First-principles data

Calculations on a neutral bismuth-site vacancy (site 1 of 3) in a sheet of Bi₃SbTe₆ (simulation box of 20 atoms) with DFT-r2SCAN (remark: doubtful: the cell, or its vacuum, may be too small for this result) yield a computed gap between the highest occupied and lowest unoccupied levels of 0.000 eV. With DFT-HSE06, we obtain for a substitutional nitrogen impurity at the oxygen site (next to 1 Hf and 2 Ti) in HfGeZrTiO₈ (Pm, monoclinic) (N doping level: 12.5%) a computed gap between the highest occupied and lowest unoccupied levels of 2.219 eV, a cell spin magnetic moment of 1 Bohr magnetons and a largest atomic spin magnetic moment of 0.573 Bohr magnetons. Calculations on ReSTe (F-43m) with DFT-PBE yield a computed gap between the highest occupied and lowest unoccupied levels of 0.030 eV. Calculations on a neutral tellurium-site vacancy in Mo₂S₂SeTe (P3m1, trigonal) (simulation box of 24 atoms) with DFT (LDA) yield a computed gap between the highest occupied and lowest unoccupied levels of 0.000 eV. With DFT-r2SCAN, we obtain for a neutral germanium-site vacancy in ordered Ge₀.₁₂₅Si₀.₈₇₅ (I4̄2m, tetragonal) (simulation box of 32 atoms) a computed gap between the highest occupied and lowest unoccupied levels of 0.000 eV. Calculations on neutral interstitial copper in pyrochlore indium germanate (simulation box of 44 atoms) with vdW-DF yield a computed gap between the highest occupied and lowest unoccupied levels of 0.000 eV. Calculations on a substitutional tellurium impurity at the phosphorus site (site 2 of 3) in ordered AlP₀.₇₅As₀.₂₅ (R3m, rhombohedral) (site fraction 1/12) with HSEsol yield a computed gap between the highest occupied and lowest unoccupied levels of 0.000 eV. With DFT-PBE, we obtain for ordered InAs₀.₆Sb₀.₄ (Cm, monoclinic) a computed gap between the highest occupied and lowest unoccupied levels of 0.000 eV. With DFT-PBE, we obtain for a neutral W vacancy in WO3 (P4/nmm) (32-atom cell) a computed gap between the highest occupied and lowest unoccupied levels of 0.000 eV. With MS2, we obtain for Bi substituting for Si in B20 CoSi (P213) (1 in 16) a computed gap between the highest occupied and lowest unoccupied levels of 0.000 eV. Calculations on a neutral Cu interstitial in AlPO4 (I-4) (under -1.5% of biaxial strain in the (001) plane, 48-atom cell) with DFT-r2SCAN yield a computed gap between the highest occupied and lowest unoccupied levels of 0.639 eV. With optB88-vdW, we obtain for C substituting for N (next to 4 Sc and 2 Y) in YSc2N3 (Cmcm) (8.33% C) a computed gap between the highest occupied and lowest unoccupied levels of 0.000 eV.